{"formula": "2H-WS2", "case": "vanadium atom occupying a W lattice site, +2.4% biaxial strain in the (0001) plane, 1/8 doping", "xc": "PBE+D3(BJ)", "cell parameter a [angstrom]": 3.229, "cell length c [angstrom]": 11.90, "average nearest-neighbor distance at the 6-coordinate dopant site [angstrom]": 2.375, "relative change in volume per atom [%]": -1.105}